r2SCAN run on ZrReS4 in Cm (remark: doubtful: it includes the strain energy of another functional's geometry) finished: heat of formation = -1.09 eV/atom
r2SCAN run on Pb5Se4Te in R3m finished: crystallographic density Dx = 6.207 g/cm³, ⟨dNN⟩ = 2.880 Å, length of lattice vector a = 4.223 Å, c lattice constant = 76.86 Å, average distance from the Pb site to its 4 nearest neighbors = 3.059 Å
r2SCAN run on Cu2HfBr6 in R-3 finished: electron effective mass m* = 1.03 m0
HLE17 run on tetragonal Cs2HgGeSe4 in I-42m finished: calculated minimum vertical band gap = 2.259 eV
BEEF-vdW run on orthorhombic Ti3Pt3GeSi2 in Imm2 finished: average volume per atom = 17.5 Å3/atom
r2SCAN run on trigonal Cd2Zn2SSe3 in P3m1 finished: average volume per atom = 24.9 Å3/atom
SCAN run on cubic La3AlS in Pm-3m, keeping the La3ScS lattice finished: DOS within ~0.2 eV of EF = 0.584 states/eV per atom
PBEsol run on monoclinic TaInSeCl4 in C2 finished: calculated bandgap energy = 1.38 eV
HSE06 run on orthorhombic CdSnGeO4 in Pmc21 finished: average volume per atom = 13.1 Å3/atom
PET-OMat-S (machine-learned potential) run on Ag2Te in P63/mmc (remark: without LO-TO splitting) finished: highest phonon wavenumber at q = 0 (without LO–TO splitting) = 107 cm-1
PET-OMat-S (machine-learned potential) run on orthorhombic Mg2In in Immm finished: heat of formation = -0.08 eV/atom
HSE06 run on monoclinic ScGaN2 in Cm, +1% uniaxial deformation along [010] finished: length of lattice vector a = 11.35 Å, lattice parameter b = 3.417 Å, c lattice constant = 6.050 Å, crystallographic density Dx = 4.737 g/cm³, ⟨dNN⟩ = 1.981 Å, min. Sc–1NN distance = 2.050 Å
MACE-MPA-0 (machine-learned potential) run on orthorhombic Ti4N3 in Cmmm finished: average volume per atom = 10.9 Å3/atom
LDA (VWN) run on tetragonal TiCu2 in P4/nmm finished: calculated bandgap energy = 0.00 eV
LDA run on cubic ZrFe5 in F-43m finished: DOS within ~0.4 eV of EF = 0.724 states/eV per atom, spin polarization near EF = -27.76 %, largest single-site spin moment (m_max) = 2.929 Bohr magnetons
LDA run on orthorhombic Ge7C in Pmm2 finished: DOS within ~0.2 eV of EF = 0.067 states/eV per atom
WC run on tetragonal NaCa2SbO in P4/mmm finished: calculated minimum vertical band gap = 0.687 eV
PET-MAD-S 1.6 (machine-learned potential) run on tetragonal SrMgSi3 in I-4m2 finished: G_VRH = 11.95 GPa, Young's modulus (Voigt–Reuss–Hill average) = 33.53 GPa, single-crystal elastic constant C11 = 85.71 GPa, single-crystal elastic constant C12 = 33.60 GPa, single-crystal elastic constant C13 = 51.52 GPa, single-crystal elastic constant C33 = 75.69 GPa
MACE-MPA-0 (machine-learned potential) run on hexagonal ZrCu2Ge in P63/mmc finished: G_VRH = 41.69 GPa, Young's modulus (Voigt–Reuss–Hill average) = 113.8 GPa, single-crystal elastic constant C11 = 193.2 GPa, single-crystal elastic constant C12 = 148.6 GPa, single-crystal elastic constant C13 = 83.54 GPa, single-crystal elastic constant C33 = 240.4 GPa
r2SCAN run on VWMoSi6 in Fmm2 finished: DOS within ~0.2 eV of EF = 0.313 states/eV per atom
MACE-MPA-0+D3(BJ) (machine-learned potential) run on stannite Cu2HgGeS4 in I-42m, applied [001]–[110] shear of +3.38% finished: lowest zone-center optical phonon frequency (negative if imaginary) = 36.44 cm-1
PBEsol+DMFT run on orthorhombic Mn3FeCo2Ni2 in C222 finished: largest paramagnetic-state d-shell local moment at long times = 2.174 Bohr magnetons, largest instantaneous d-shell magnetic moment = 2.814 Bohr magnetons
PET-OMAD-S (machine-learned potential) run on monoclinic Cd5ZnSeS3Te2 in Cm, -1% (010) biaxial strain (remark: without LO-TO splitting) finished: highest phonon wavenumber at q = 0 (without LO–TO splitting) = 295 cm-1
PET-OMat-S (machine-learned potential) run on Mg2Zn2SeS3 in C2 finished: MgZnSe2–MgZnS2 mixing energy (I-42d endmembers as reference) = 4.814 meV per atom